Sr3Mn2O7 (space group I4/mmm) by r2SCAN+U → energy separation to the next valence band of the same spin 0.00 eV
monoclinic PaMoO5 (space group C2/c, No. 15) by r2SCAN meta-GGA → energy separation to the next valence band of the same spin 0.18 eV
tetragonal K2WF6 (space group P42/mnm, No. 136) by r2SCAN+U → energy separation to the next valence band of the same spin 0.00 eV
NaUIBr4 (space group C2/m) by r2SCAN+U → energy separation to the next valence band of the same spin 0.00 eV
Hg2Ni2SF6 (space group Fd-3m) by r2SCAN+U → energy separation to the next valence band of the same spin 0.07 eV
rhombohedral Li3CoGa3O8 (space group R-3m, No. 166) by r2SCAN+U → energy separation to the next valence band of the same spin 0.00 eV
triclinic MnAu2(CN)8·8H2O (space group P-1, No. 2) by r2SCAN+rVV10 → energy separation to the next valence band of the same spin 0.13 eV, energy offset to the valence-band maximum of the other spin channel 2.68 eV
cubic K2CdMnCl6 (space group Fm-3m, No. 225) by r2SCAN+U+rVV10 → energy separation to the next valence band of the same spin 0.54 eV
monoclinic RbCoIrS3 (space group P21/m, No. 11) by r2SCAN meta-GGA → energy separation to the next valence band of the same spin 0.09 eV
triclinic Ca2Fe(PO4)2·4H2O (space group P-1, No. 2) by r2SCAN+U → energy separation to the next valence band of the same spin 1.66 eV, energy offset to the valence-band maximum of the other spin channel 0.98 eV
Fe2GeO4 (space group I41/a) by r2SCAN+U → energy separation to the next valence band of the same spin 0.06 eV
orthorhombic BaPbMnSe3 (space group Cmcm, No. 63) by r2SCAN+rVV10 → energy separation to the next valence band of the same spin 0.14 eV
BaSrTcO4 (space group I4mm) by r2SCAN meta-GGA → energy separation to the next valence band of the same spin 0.33 eV
tetragonal CsNa2TcO4 (space group I-42m, No. 121) by r2SCAN meta-GGA → energy separation to the next valence band of the same spin 0.15 eV
monoclinic Ca3ReO6 (space group P21/c, No. 14) by r2SCAN meta-GGA → energy separation to the next valence band of the same spin 0.00 eV
monoclinic CuFeIO6 (space group Pc, No. 7) by r2SCAN meta-GGA → energy separation to the next valence band of the same spin 0.00 eV
triclinic CsMnSeBr6 (space group P1, No. 1) by r2SCAN+U+rVV10 → energy separation to the next valence band of the same spin 0.10 eV
hexagonal Li2Fe3SbO8 (space group P63mc, No. 186) by r2SCAN+U → energy separation to the next valence band of the same spin 0.00 eV
6H-Ba3NdRu2O9 by r2SCAN meta-GGA → energy separation to the next valence band of the same spin 0.00 eV
monoclinic MnFe3Te4 (space group Cm, No. 8) by r2SCAN meta-GGA → energy separation to the next valence band of the same spin 0.29 eV
GdOI (space group P4/nmm) by r2SCAN+rVV10 → energy separation to the next valence band of the same spin 0.00 eV
orthorhombic LiEu3SiO4Cl3 (space group Pmna, No. 53) by r2SCAN meta-GGA → energy separation to the next valence band of the same spin 0.00 eV
tetragonal RaFe2S4 (space group I4/m, No. 87) by r2SCAN meta-GGA → energy separation to the next valence band of the same spin 0.19 eV
olivine lithium cobalt arsenate by r2SCAN+U → energy separation to the next valence band of the same spin 0.00 eV